## Bi₄TeS₅ (P2₁/m)
r²SCAN+rVV10 results
magnetic moment per atom: 0.00 μB per atom

## SnMoSe₅ (C2)
r²SCAN+rVV10 results
average volume per atom: 25.7 Å³ per atom

## Li₂Ni₅MnO₈ (Cmcm)
r²SCAN+U results
maximum local magnetic moment: 2.68 μB
saturation magnetic polarisation J_s: 0.00 T
FM stabilisation energy against the most favourable competing order: -81 meV per magnetic atom

## Lu3CuO6 (Ibca)
r²SCAN+U results
calculated minimum direct energy gap: 0.74 eV

## Ti5Mn2Pd3 (R-3m)
DFT-r2SCAN results
elastic shear modulus: 14 GPa
tensile modulus: 40 GPa

## V2RuAu (I4/mmm)
DFT-r2SCAN results
density: 11.69 g/cm³
atomisation energy per atom: 4.90 eV per atom
electronic DOS g(E_F): 0.718 per eV per atom

## NbMn₂Ga₅ (P4/mmm)
DFT-r2SCAN results
density: 7.76 g/cm³
decomposition energy ΔE_d (compound minus competing phases): 45 meV per atom
atomisation energy per atom: 3.63 eV per atom
electronic DOS g(E_F): 0.35 per eV per atom

## CdAt₂ (P4₂/nmc)
r²SCAN+rVV10 results
enthalpy of formation: -0.50 eV per atom

## GdCo₂Ga₂ (I4/mmm)
DFT-r2SCAN results
calculated VBM–CBM gap: 0.00 eV

## Ni₂Pd₁₁InTe₄ (P4/mmm)
DFT-PBEsol results
average volume per atom: 17.6 Å³ per atom

## NiIn₄C₂ (P3̄), nonmagnetic calculation
DFT-r2SCAN results
density: 6.58 g/cm³
atomisation energy per atom: 4.25 eV per atom
electronic DOS g(E_F): 0.272 per eV per atom

## Tl₂PoTe₃ (R3̄m)
DFT-r2SCAN results
density: 7.54 g/cm³
decomposition energy ΔE_d (compound minus competing phases): 13 meV per atom
atomisation energy per atom: 2.38 eV per atom
electronic DOS g(E_F): 0.05 per eV per atom

## ScMnAl (P4/nmm)
r²SCAN+rVV10 results
magnetic moment per atom: 0.00 μB per atom

## Ti₉Sn₂Si₂C₆ (P3̄m1)
DFT-r2SCAN results
magnetic moment per atom: 0.00 μB per atom

## KNaRu₂O₆ (P4/mmm)
DFT-HSE06 results
calculated minimum direct energy gap: 1.48 eV

## Ir₂FeAl (Fm3̄m)
DFT-r2SCAN results
density: 14.34 g/cm³
decomposition energy ΔE_d (compound minus competing phases): 20 meV per atom
atomisation energy per atom: 6.24 eV per atom
electronic DOS g(E_F): 0.50 per eV per atom

## TeS₇ (P2₁/c), light: 450, lifetime: 1, gap: HSE06, bands: semilocal, shift: -0.08
HSE06, with r²SCAN's spin-orbit correction and a shift set by hand results
remark: with an input set by hand
calculated bandgap of the PV cell absorber: 2.41 eV

## Ba3SiO (Pnma)
DFT-r2SCAN results
density: 4.90 g/cm³
decomposition energy ΔE_d (compound minus competing phases): -28 meV per atom
atomisation energy per atom: 4.13 eV per atom

## Pt₂SnVSe₆ (Pmn2₁)
r²SCAN+rVV10 results
calculated VBM–CBM gap: 0.00 eV

## Cu₂Mn₃Te₄ (I4̄2m)
r²SCAN+rVV10 results
remark: with spin-orbit coupling
decomposition energy ΔE_d (compound minus competing phases): 51 meV per atom

## hexagonal tungsten bronze FeF₃
r²SCAN+U results
elastic shear modulus: 38 GPa
tensile modulus: 80 GPa

## K₈MnGa₄Al₃O₁₆(OH)₄ (P1)
DFT-r2SCAN results
density: 2.95 g/cm³
decomposition energy ΔE_d (compound minus competing phases): 33 meV per atom
atomisation energy per atom: 4.48 eV per atom

## HgSc₂SiO₆ (C2/c)
r²SCAN+rVV10 results
density: 5.70 g/cm³
atomisation energy per atom: 6.01 eV per atom

## LaCdBiO(102) slab (P4/nmm)
DFT-r2SCAN results
surface energy per unit area: 0.46 J m⁻²